Calculated properties

IrCo2Pt in C2/m was studied in DFT-PBEsol, where its energy of formation equals 0.04 eV per atom.